B3N2Sb (Imm2), in the unit cell of B3N2As by revPBE -> density of states within about 0.2 eV of the Fermi level 0.115 states/eV per atom
Ti3MoN2 (Imm2) by r2SCAN -> density of states within about 0.2 eV of the Fermi level 0.650 states/eV per atom
ZrIr3B2 (P6/mmm) by PBE -> density of states within about 0.2 eV of the Fermi level 0.381 states/eV per atom
TiTaMo4 (P2/m), +0.75% biaxial strain in the (001) plane by LAK -> density of states within about 0.2 eV of the Fermi level 0.786 states/eV per atom
Hf4W3 (Imm2), in the unit cell of Hf4Nb3 by LDA -> density of states within about 0.2 eV of the Fermi level 1.125 states/eV per atom
Si4GeCSn2 (Cm), +1.5% isotropic strain within the (001) plane by LDA -> density of states within about 0.2 eV of the Fermi level 0.091 states/eV per atom, energy relative to the unstrained cell 4.532 meV/atom, mean in-plane stress, positive in tension 2.399 GPa
PdMoTe4 (P2/m) by rSCAN -> density of states within about 0.2 eV of the Fermi level 0.695 states/eV per atom
ZrNbN2 (P4/mmm), +0.5% isotropic strain within the (001) plane by PBE -> density of states within about 0.2 eV of the Fermi level 0.463 states/eV per atom, energy relative to the unstrained cell 1.023 meV/atom, mean in-plane stress, positive in tension 2.981 GPa
AlSb (Pmmn), -0.8% biaxial strain in the (100) plane by PBEsol -> density of states within about 0.2 eV of the Fermi level 0.471 states/eV per atom, mean Fermi velocity 7.277 10⁵ m/s, energy relative to the unstrained cell 0.789 meV/atom, mean in-plane stress, positive in tension -0.805 GPa
PtNiSi2 (Pmn21) by WC -> density of states within about 0.2 eV of the Fermi level 0.291 states/eV per atom
FeTe, sheet by PBE (remark: doubtful) -> density of states within about 0.2 eV of the Fermi level 0.520 states/eV per atom, spin polarisation near the Fermi level 13.49 %
HfNb2 (Fd-3m) by LDA -> density of states within about 0.2 eV of the Fermi level 1.911 states/eV per atom